Simulation summary

baddeleyite (ZrO<sub>2</sub>), Ge dopant on a Zr site complexed with a Ti dopant on a Zr site (GeZr–TiZr), q = -2
functional: r2SCAN meta-GGA
Bader effective charge of an individual O atom at a distance of 0.6 Å from the defect center: -1.20 e
mean Bader charge on 2 O atoms at 2.3 Å from the defect centre: -1.33 e
Bader effective charge of an individual O atom at a distance of 2.5 Å from the defect center: -1.31 e
Bader effective charge of an individual O atom at a distance of 2.8 Å from the defect center: -1.25 e
q<sub>Bader</sub>(O) for one atom 2.9 Å from the defect center (lower of 2 distinct values at this distance): -1.34 e
q<sub>Bader</sub>(O) for one atom 2.9 Å from the defect center (higher of 2 distinct values at this distance): -1.26 e

H at an interstitial site in amorphous In-Ti oxide (In:Ti = 5:1 at. ratio), 155-atom supercell, sample 5
functional: DD-PBE0
remark: a learned potential made the glass; not checked against measurements
charge transition level ε(+1/-1) below the CBM using the lowest-energy site of each charge state (-1 state restricted to the hydride): -0.63 eV
energy separation E<sub>C</sub> − E<sub>T</sub> for the +1/-1 transition between the lowest-energy sites of the two charge states: -0.27 eV